rSCAN run on monoclinic AuAlC₂N₄ in C2/m, neutral Al self-interstitial (Alᵢ), 24-atom simulation cell finished: calculated maximum bandgap in the neighbourhood of the Fermi energy = 1.349 eV, calculated energy gap between occupied and unoccupied states = 0.000 eV